First-principles data

RPBE//r2SCAN+rVV10 gives the etch step *RuCl2 + *Cl → RuCl3(g) (the Ru is an adatom, and takes Cl from the terrace) on RuAl(110) with 1.0 Cl per nm² on its terrace (1.00 nm² supercell) (remark: not checked against measurements; its electronic state is in doubt; r2SCAN+rVV10's magnetism here may be an artefact) an energy of reaction to the adsorbed products, desorption energy not included of 0.49 eV and an E_rxn to the adsorbed product (lowest-energy configuration found) of 0.54 eV.

r2SCAN+rVV10//rev-vdW-DF2 predicts that the surface dissociation step SiFI₂* + * → SiI₂* + F* on Si/Ti-terminated Ti₅Si₃(0001) (remark: not checked against measurements; run without spin, with rev-vdW-DF2's change with spin added; the program warned about an electronic state) has a reaction energy with each species adsorbed separately of -1.24 eV.